Simulation summary

formula  symmetry  case  method  cell volume per atom [Å3/atom]
Al2NP  P-4m2  -  MACE-MPA-0 (machine-learned potential)  14.8
Pt4Bi7Sb  R3  +0.8% biaxial strain in the (0001) plane  PBEsol  25.1
Fe2CoNi  P2/m  -  PBEsol  10.7
ordered Mg0.2Zn0.8O  I-4m2  +1% biaxial strain parallel to (110)  rigid-ion Morse (force field)  11.8